Simulation summary

Within HISS, the (112̄0) surface plane of ZnCd₂MgSe₄ (space group P3m1) (6.3 Å film) is found to have a calculated direct band gap of 3.319 eV. The (11-20) surface of Li2ZrF6 (space group P-31m) (5.0 Å film) was studied in hybrid DFT (HSE06), where its calculated direct band gap equals 8.718 eV. Within rVV10, CaS2O6 (space group R3) is found to have a calculated direct band gap of 5.083 eV. Within DFT (PBEsol), CdZn3S2Te2 (space group P3m1) is found to have a calculated direct band gap of 0.341 eV. Within hybrid DFT (HSE06), a (010) thin film of Bi₄In₂Ba₃ (about 7 Å thick (on the ordered crystal's own axes)) is found to have a calculated direct band gap of 0.497 eV. Within GW (G0W0 from PBEsol), the (100) surface plane of Y₂Se₂Te (space group Immm) (8.4 Å film) is found to have a calculated direct band gap of 2.814 eV. The (010) surface plane of Zn₄CdSe₄Te (space group Imm2) (4.1 Å film) was studied in hybrid DFT (HSE06), where its calculated direct band gap equals 2.382 eV. The (010) surface plane of Ag₂GeSTe₂ (space group Cmc2₁) (3.6 Å film) was studied in hybrid DFT (HSE06), where its calculated direct band gap equals 2.283 eV.